Computed values

the reaction CH3C(CH)N* → CH3CCH* + N* on Si-terminated Mo3Si(110) was studied in r2SCAN+rVV10//rev-vdW-DF2 (remark: the same calculation in rev-vdW-DF2 missed its lab check), where its reaction barrier measured from the adsorbed reactant equals 1.51 eV. Within optB88-vdW//rev-vdW-DF2, the surface reaction SiF2(CH3)2_ads → SiF2CH3_ads + CH3_ads over Ru(0001) (remark: the same calculation in rev-vdW-DF2 missed its lab check) is found to have a reaction barrier measured from the adsorbed reactant of 0.97 eV and an Ea,app (from the gas-phase reactant) of 0.47 eV. the reaction CH2NH2* → CH2NH* + H* on Mo/Si-terminated tetragonal MoSi2(110) was studied in optB88-vdW//rev-vdW-DF2 (remark: the same calculation in rev-vdW-DF2 missed its lab check), where its reaction barrier measured from the adsorbed reactant equals 1.20 eV. the dissociation of adsorbed CH3CH2CH into adsorbed CH3CH2C and H on the Al/Sc-terminated Al3Sc(111) surface was studied in r2SCAN+rVV10//rev-vdW-DF2 (remark: the same calculation in rev-vdW-DF2 missed its lab check), where its reaction barrier measured from the adsorbed reactant equals 1.43 eV. Within r2SCAN+rVV10//rev-vdW-DF2, the reaction cyclo[C(CH2CH3)(SiH3)CHCHCHCH]* → cyclo[C(CH2CH3)(SiH2)CHCHCHCH]* + H* on Si-terminated NiSi2(111) (remark: the same calculation in rev-vdW-DF2 missed its lab check) is found to have a reaction barrier measured from the adsorbed reactant of 1.12 eV and an Ea,app (from the gas-phase reactant) of 0.14 eV. the reaction TiBr4* → TiBr3* + Br* on Si-terminated C54-TiSi2(111) precovered with 8.8 Br per nm² (1.36 nm² cell) was studied in optB88-vdW//rev-vdW-DF2 (remark: the same calculation in rev-vdW-DF2 missed its lab check on clean surfaces' barriers; the surface itself rearranges; it may split as it lands; the layer has a lower arrangement that the search missed; the barrier may be too high, as the path starts above the reactants' lowest state; the layer rearranges into a higher form than its reference, and a lower one may exist; the search may have missed a lower arrangement of the layer; may include a further rebuilding of the surface; the layer is metastable; DFT didn't follow the whole path), where its reaction barrier measured from the adsorbed reactant equals 2.80 eV. Within r2SCAN+rVV10//rev-vdW-DF2, the reaction Rh(acac)(cod)* → Rh(cyclo[CH2CH2CHCHCH2CHCHCH])(acac)* + H* on Rh(211) (acac: acetylacetonate, cod: 1,5-cyclooctadiene) (remark: the same calculation in rev-vdW-DF2 missed its lab check; the slab's lower magnetic state isn't used) is found to have a reaction barrier measured from the adsorbed reactant of 0.55 eV and an Ea,app (from the gas-phase reactant) of -3.07 eV. the O-transfer step from adsorbed CO2 to the Ni(111) surface, CO2* → CO* + O* was studied in optB88-vdW//rev-vdW-DF2 (remark: the same calculation in rev-vdW-DF2 missed its lab check), where its reaction barrier measured from the adsorbed reactant equals 0.55 eV and its Ea,app (from the gas-phase reactant) equals 0.34 eV. Within optB88-vdW//rev-vdW-DF2, the reaction Ru(Cp)* → Ru(cyclo[CCHCHCHCH])* + H* on Ru/Si-terminated CsCl-type RuSi(110) (remark: the same calculation in rev-vdW-DF2 missed its lab check) is found to have a reaction barrier measured from the adsorbed reactant of 1.60 eV. the H-transfer step from adsorbed CHNH to the Ir(111) surface, CHNH* → HCN* + H* was studied in RPBE//rev-vdW-DF2, where its reaction barrier measured from the adsorbed reactant equals 1.46 eV. the reaction AlH(CH3)I* → Al(CH3)I* + H* on Al-terminated Al3Ta(110) was studied in rev-vdW-DF2 (remark: this method missed its lab check; the top lies below the separated reactants or products), where its reaction barrier measured from the adsorbed reactant equals 0.44 eV and its Ea,app (from the gas-phase reactant) equals -1.70 eV. the reaction Al(dmap)Cl2* → Al(dmap)Cl* + Cl* on Al-terminated θ-CuAl2(001) (dmap: 1-dimethylamino-2-propoxide) was studied in r2SCAN+rVV10//rev-vdW-DF2 (remark: the same calculation in rev-vdW-DF2 missed its lab check), where its reaction barrier measured from the adsorbed reactant equals 0.31 eV and its Ea,app (from the gas-phase reactant) equals -1.58 eV. Within r2SCAN+rVV10//rev-vdW-DF2, the reaction AlH(CH3)2* → Al(CH3)2* + H* on Al/Ir-terminated IrAl(110) (remark: the same calculation in rev-vdW-DF2 missed its lab check; a bond is so stretched that an adsorbate may be little more than its pieces; it probably has a faster way to split) is found to have a reaction barrier measured from the adsorbed reactant of 0.34 eV. the reaction Ta((CH3)3CNH)(NH)* → Ta((CH3)3CNH2)N* on N-terminated ε-TaN(10-11) was studied in r2SCAN+rVV10//rev-vdW-DF2 (remark: the same calculation in rev-vdW-DF2 missed its lab check), where its reaction barrier measured from the adsorbed reactant equals 1.81 eV. Within rev-vdW-DF2, the reaction CH3CH2C* → CH3CHC* + H* on Ni/Si-terminated NiSi(111) (remark: this method missed its lab check) is found to have a reaction barrier measured from the adsorbed reactant of 0.73 eV. the dissociation of adsorbed CHNH2 into adsorbed CNH2 and H on the N/Ti-terminated TiN(100) surface was studied in rev-vdW-DF2 (remark: this method missed its lab check), where its reaction barrier measured from the adsorbed reactant equals 1.33 eV.